Calculations on Imm2 Cu2SnTe3(121) on Pnma Mg2SiO4(100) with r2SCAN+rVV10 with HSE06 band edges (remark: this method failed a lab check: a barrier's change between two metals on one substrate) yield an electron Schottky barrier of 3.13 eV and a hole Schottky barrier of 3.65 eV.

With r2SCAN+rVV10 with HSE06 band edges, we obtain for the 1L SnSe2/In (001) interface (remark: this method failed a lab check: a barrier's change between two contacts, against spectra) an electron Schottky barrier of 0.078 eV and a hole Schottky barrier of 1.357 eV.

Calculations on the Si (111)–TiSi interface, with H segregated at the interface with r2SCAN with HSE06 band edges (remark: this method failed its lab check) yield an electron Schottky barrier of 0.40 eV and a hole Schottky barrier of 0.72 eV.

With r2SCAN+rVV10 with HSE06 band edges, we obtain for Fm-3m YSb(100) on C2/c SrGeO3(10-1) (remark: this method failed a lab check: a barrier's change between two metals on one substrate) an electron Schottky barrier of 0.80 eV and a hole Schottky barrier of 4.47 eV.

Calculations on Fm-3m Fe3Si(100) on Pmc21 AlInN2(100) [wurtzite (11-20)] with r2SCAN+rVV10 with HSE06 band edges (remark: this method failed a lab check: a barrier's change between two metals on one substrate) yield an electron Schottky barrier of 0.75 eV and a hole Schottky barrier of 1.76 eV.

With r2SCAN+rVV10 with HSE06 band edges, we obtain for a cubic VN (100) contact to trigonal Te (10-10) (remark: this method failed a lab check: a barrier's change between two metals on one substrate) an electron Schottky barrier of 0.17 eV and a hole Schottky barrier of 0.24 eV.

With r2SCAN+rVV10 with HSE06 band edges, we obtain for a fcc Ni (100) contact to chalcopyrite MgGeP2 (001) (remark: this method failed a lab check: a barrier's change between two metals on one substrate) an electron Schottky barrier of 1.33 eV and a hole Schottky barrier of 0.75 eV.

With r2SCAN with HSE06 band edges, we obtain for the α-Ga2O3 (11-20)–VRh interface (remark: this method failed its lab check) an electron Schottky barrier of 0.91 eV and a hole Schottky barrier of 3.71 eV.

Calculations on amorphous Nb2O5 on InSb with r2SCAN with hybrid band edges (remark: a learned potential made the glass; this method failed its lab check) yield a conduction band offset (Nb2O5 relative to InSb) of 1.761 eV and a valence band offset (barrier for holes) of 3.491 eV.

With r2SCAN+rVV10 with HSE06 band edges, we obtain for a D0a TaNi3 (010) contact to zinc-blende ZnTe (110) (remark: this method failed a lab check: a barrier's change between two metals on one substrate) an electron Schottky barrier of 0.91 eV and a hole Schottky barrier of 1.12 eV.

Calculations on the 1L WSSe (S side down)/Ag (100) interface with r2SCAN+rVV10 with HSE06 band edges (remark: this method failed a lab check: a barrier's change between two contacts, against spectra) yield an electron Schottky barrier of 0.398 eV and a hole Schottky barrier of 1.532 eV.

Calculations on Pm-3m YZn(110) on Pa-3 ZnSe2(110) with r2SCAN+rVV10 with HSE06 band edges (remark: this method failed a lab check: a barrier's change between two metals on one substrate) yield an electron Schottky barrier of 0.30 eV and a hole Schottky barrier of 1.35 eV.

Calculations on the 1L ZrS2/PtTe interface with r2SCAN+rVV10 with HSE06 band edges (remark: this method failed a lab check: a barrier's change between two contacts, against spectra) yield an electron Schottky barrier of 0.29 eV and a hole Schottky barrier of 1.696 eV.

With HSE06 hybrid DFT, we obtain for Ag/Si junction, Ag(111) on Si(111), with substitutional C on the Si site at the interface (1.95×10¹⁴ atoms/cm²) (remark: an idealized interface; the same calculation in r2SCAN failed its lab check) an electron injection barrier at the contact of 0.83 eV and a p-type Schottky barrier height of 0.32 eV.

Calculations on a tetragonal Cr5B3 (112) contact to hexagonal ZnS (10-10) [4H polytype] with r2SCAN+rVV10 with HSE06 band edges (remark: this method failed a lab check: a barrier's change between two metals on one substrate) yield an electron Schottky barrier of 1.08 eV and a hole Schottky barrier of 2.37 eV.

With r2SCAN+rVV10 with HSE06 band edges, we obtain for a hexagonal Zn (0001) contact to tetragonal CuGaSe2 (101) (remark: this method failed a lab check: a barrier's change between two metals on one substrate) an electron Schottky barrier of 0.40 eV and a hole Schottky barrier of 0.97 eV.

With r2SCAN with HSE06 band edges, we obtain for the GaN (0001)–Y2C interface (remark: this method failed its lab check) an electron Schottky barrier of 1.62 eV and a hole Schottky barrier of 1.54 eV.

With r2SCAN+rVV10 with HSE06 band edges, we obtain for a bcc Ta (100) contact to monoclinic Ag2SiS3 (001) (remark: this method failed a lab check: a barrier's change between two metals on one substrate) an electron Schottky barrier of 1.04 eV and a hole Schottky barrier of 1.46 eV.

Calculations on a CsCl-type NdZn (110) contact to cubic InP (110) with r2SCAN+rVV10 with HSE06 band edges (remark: this method failed a lab check: a barrier's change between two metals on one substrate; 4f levels left out) yield an electron Schottky barrier of 0.15 eV and a hole Schottky barrier of 1.24 eV.

Calculations on the Si (110)–V5Si3 interface, with Ba segregated at the interface with r2SCAN with HSE06 band edges (remark: this method failed its lab check) yield an electron Schottky barrier of 0.23 eV and a hole Schottky barrier of 0.89 eV.

Calculations on RhSi on O-terminated diamond(111) with r2SCAN with HSE06 band edges (remark: this method failed its lab check) yield an electron Schottky barrier of 2.85 eV and a hole Schottky barrier of 2.44 eV.

With r2SCAN with HSE06 band edges, we obtain for the Ge (111)–Au interface an electron Schottky barrier of 0.64 eV and a hole Schottky barrier of 0.01 eV. In experiments on Au on Ge, the Schottky barrier for electrons is 0.59 eV (300 K, n-type, highest reported value) and the Schottky barrier for holes is 0.07 eV (interface Fermi level relative to valence-band maximum).

Calculations on a C15 MgCu2 (110) contact to tetragonal AlGaAs2 (100) [zincblende (110)] with r2SCAN+rVV10 with HSE06 band edges (remark: this method failed a lab check: a barrier's change between two metals on one substrate) yield an electron Schottky barrier of 0.90 eV and a hole Schottky barrier of 0.85 eV.

Calculations on a tetragonal HfSiS (001) contact to tetragonal Na3PaF8 (001) with r2SCAN+rVV10 with HSE06 band edges (remark: this method failed a lab check: a barrier's change between two metals on one substrate) yield an electron Schottky barrier of 3.21 eV and a hole Schottky barrier of 3.09 eV.

Calculations on PdZn on GaN(000-1) with r2SCAN with HSE06 band edges (remark: this method failed its lab check) yield an electron Schottky barrier of 1.81 eV and a hole Schottky barrier of 1.34 eV.

With r2SCAN+rVV10 with HSE06 band edges, we obtain for P63/mmc Tl(0001) on Pmn21 Te2SO7(110) (remark: this method failed a lab check: a barrier's change between two metals on one substrate) an electron Schottky barrier of 2.06 eV and a hole Schottky barrier of 2.76 eV.

Calculations on a hexagonal Sr (0001) contact to rhombohedral YOF (0001) with r2SCAN+rVV10 with HSE06 band edges (remark: this method failed a lab check: a barrier's change between two metals on one substrate) yield an electron Schottky barrier of 0.77 eV and a hole Schottky barrier of 5.89 eV.

With r2SCAN meta-GGA, we obtain for NiSi2(111)/Si(111) interface (type B) with interstitial F (1.95×10¹⁴ atoms/cm²) (remark: another sort of site lies lower; an idealized interface; this method failed its lab check) an electron injection barrier at the contact of 0.16 eV and a p-type Schottky barrier height of 0.62 eV.

With r2SCAN with HSE06 band edges, we obtain for the c-BN (110)–MgEr interface (remark: this method failed its lab check; 4f levels left out) an electron Schottky barrier of 3.19 eV and a hole Schottky barrier of 2.59 eV.

With r2SCAN with HSE06 band edges, we obtain for the AlP (110)–Li interface (remark: this method failed a lab check: a barrier's change between two contacts on one III–V crystal; this method failed a lab check: a barrier's change between two nitrides or other such compounds on Si or Ge) an electron Schottky barrier of 0.04 eV and a hole Schottky barrier of 2.22 eV.

Calculations on the Ni (111)–baddeleyite-type HfO2 (001) interface with r2SCAN+rVV10 with HSE06 band edges yield an electron Schottky barrier of 1.89 eV. In the lab, Ni on HfO2 shows a Schottky barrier for electrons of 3.4 eV (ALD film on (100) Si, internal photoemission).

With r2SCAN+rVV10 with HSE06 band edges, we obtain for the Tl (0001)–La2SiO5 (100) interface an electron Schottky barrier of 2.53 eV.